According to ωB97M-V//ωB97X-D3(BJ), gaseous P(tBu) (name: (tert-butyl)phosphorus) has a P 3p share of the extra electron's orbital in the relaxed anion of 93 % and a root-mean-square radius of the extra electron's orbital in the relaxed anion of 1.8 Å.

At the ωB97M-V//ωB97X-D3(BJ) level, gaseous P(CF3)3 (name: tris(trifluoromethyl)phosphine) shows a P 3p share of the extra electron's orbital in the relaxed anion of 41 %, a C 2p share of the extra electron's orbital in the relaxed anion of 16 %, a C 2s share of the extra electron's orbital in the relaxed anion of 15 %, a F 2p share of the extra electron's orbital in the relaxed anion of 11 %, a P 3s share of the extra electron's orbital in the relaxed anion of 7 % and a share of the extra electron's orbital in the relaxed anion that lies outside the free atoms' occupied shells of 9 %.

At the ωB97M-V//ωB97X-D3(BJ) level, gaseous PCl2(NCO) (name: dichloro(isocyanato)phosphine) shows a P 3p share of the extra electron's orbital in the relaxed anion of 69 %, a Cl 3p share of the extra electron's orbital in the relaxed anion of 16 %, a C 2p share of the extra electron's orbital in the relaxed anion of 5 %, a O 2p share of the extra electron's orbital in the relaxed anion of 5 % and a root-mean-square radius of the extra electron's orbital in the relaxed anion of 1.9 Å.

At the ωB97M-V//ωB97X-D3(BJ) level, gaseous P(iPr)Cl2 (name: dichloro(isopropyl)phosphine) shows a P 3p share of the extra electron's orbital in the relaxed anion of 71 %, a Cl 3p share of the extra electron's orbital in the relaxed anion of 22 % and a root-mean-square radius of the extra electron's orbital in the relaxed anion of 1.9 Å.

At the ωB97M-V//ωB97X-D3(BJ) level, gaseous PH2(OSiMe3) (name: (trimethylsiloxy)phosphine) (remark: the ion is at best metastable) shows a P 3p share of the extra electron's orbital in the relaxed anion of 71 %, a O 2p share of the extra electron's orbital in the relaxed anion of 21 %, a share of the extra electron's orbital in the relaxed anion that lies outside the free atoms' occupied shells of 4 % and a root-mean-square radius of the extra electron's orbital in the relaxed anion of 2.0 Å.